DFT results

Crystal	System	Method	Remark	C 1s core-level shift relative to C bonded to 3 H and In in gas-phase InMe3, with the work function of the adsorbate-free surface added [eV]
clean Mo(110) surface	C atom (in C2H6In; bonded to 3 H and In, and to Mo of the surface) of the adsorbed product of the step InMe3 → InMe2* + Me*, areal coverage of 0.89 per square nanometer	RPBE ΔSCF on r2SCAN+rVV10 geometries	not checked against measurements; the product may have lower forms	-1.57